| Compound | Symmetry | System | Method | Remark | Result |
|---|---|---|---|---|---|
| beta-anhydrous magnesium chloride | P$\bar{3}$m1 | +1.5% biaxial strain in the (0001) plane | GGA-PBEsol | - | CBM effective mass 0.37 mₑ |
| hcp palladium | P6$_3$/mmc | - | GGA-PBEsol | doubtful | density of states N(E) averaged over approximately E$_F$ ± 0.2 eV 2.342 states/eV per atom |
| FeMoPBi | Pm | - | r²SCAN | - | magnetic moment 0.5 Bohr magnetons per atom |
| TaMoS$_2$Se$_2$ | P3m1 | +3% biaxial strain in the (0001) plane, other dimensions held | r²SCAN | doubtful: the average over energy may be far from the value at the Fermi level itself, and can even change the other way | density of states N(E) averaged over approximately E$_F$ ± 0.4 eV 0.354 states/eV per atom |